formula & space group & theory & lattice constant a [Å] & lattice constant b [Å] & lattice constant c [Å] & density [g/cm³] & mean distance to the nearest neighbour [Å] & shortest distance from Sn to its first shell of neighbours [Å] \\
\hline
orthorhombic Ag$_{3}$Cu$_{3}$Sn$_{2}$ & Pmm2, orthorhombic & r²SCAN & 4.512 & 5.888 & 4.998 & 9.399 & 2.761 & 2.766 \\